Simulation summary

tetragonal CuRh2O6 (P4_2/mnm, #136) was studied in r²SCAN+U, where its magnetization M equals 0.00 μ_B/atom.
tetragonal SrAuZn2Ge (I4mm, #107) was studied in r2SCAN meta-GGA, where its resistivity–mean free path product along the worst axis equals 17.0 ×10⁻¹⁶ Ω m².
CuInO3 (R3m) was studied in r2SCAN meta-GGA, where its Cu 3d projected DOS at the Fermi level (states/eV per Cu atom) equals 0.70, its In 5s projected DOS at the Fermi level (states/eV per In atom) equals 0.017, its In 5p projected DOS at the Fermi level (states/eV per In atom) equals 0.011 and its O 2p projected DOS at the Fermi level (states/eV per O atom) equals 0.29.
Within r2SCAN meta-GGA, rhombohedral CaMgAg2 (R-3m, #166) is found to have a modulus of elasticity in shear of 17.3 GPa, a Young's modulus of 44.1 GPa, a Poisson ratio of 0.28, a volumetric mass density of 5.09 g/cm3, a K of 24.0 GPa and an A^U of 2.7.